1. the reaction (CH3)3CNH2* → CH3C(CH2)(CH3)NH2* + H* on Mo(110) precovered with 5.3 I per nm², 1.12 nm² cell: harmonic transition-state theory on optB88-vdW//rev-vdW-DF2 (remark: the same calculation in rev-vdW-DF2 missed its lab check on clean surfaces' barriers; any barrier to entering the layer is left out; may be too fast, as any rise to the separated fragments isn't counted) log10 of the reaction probability per collision from the gas (300 °C, if the layer doesn't block it) -7.1
2. Ir(Me-amd)(CO)₂* → Ir(CH₃NC(CH₃)NCH₂)(CO)₂* + H* over Ir(111) at 5.6 preadsorbed CO per nm², 1.61 nm² cell, Me-amd: N,N'-dimethylacetamidinate: harmonic transition-state theory on optB88-vdW//rev-vdW-DF2 (remark: the same calculation in rev-vdW-DF2 missed its lab check on clean surfaces' barriers; any barrier to entering the layer is left out; may be too fast, as any rise to the separated fragments isn't counted) log10 of the reaction probability per collision from the gas (300 °C, if the layer doesn't block it) 0.0
3. reaction Ru(dmpd)2* → Ru(CH3C(CH)CHC(CH2)CH3)(dmpd)* + H* on Ru(0001) precovered with 0.6 dmpd per nm², 1.59 nm² cell, dmpd: 2,4-dimethylpentadienyl: harmonic transition-state theory on r2SCAN+rVV10//rev-vdW-DF2 (remark: the same calculation in rev-vdW-DF2 missed its lab check on clean surfaces' barriers; any barrier to entering the layer is left out; may be too fast, as any rise to the separated fragments isn't counted) log10 of the reaction probability per collision from the gas (300 °C, if the layer doesn't block it) 0.0
4. the reaction HCHO* → CH2* + O* on Rh(111) precovered with 2.5 Me-amd per nm², 1.57 nm² cell, Me-amd: N,N'-dimethylacetamidinate: harmonic transition-state theory on r2SCAN+rVV10//rev-vdW-DF2 (remark: the same calculation in rev-vdW-DF2 missed its lab check on clean surfaces' barriers; any barrier to entering the layer is left out; the slab's lower magnetic state isn't used) log10 of the reaction probability per collision from the gas (300 °C, if the layer doesn't block it) -1.7
5. the reaction AlH(CH3)2* → Al(CH3)2* + H* on Al/Ni-terminated NiAl(110) precovered with 22.4 Ni per nm², 0.94 nm² cell: harmonic transition-state theory on RPBE//rev-vdW-DF2 log10 of the reaction probability per collision from the gas (300 °C) 0.0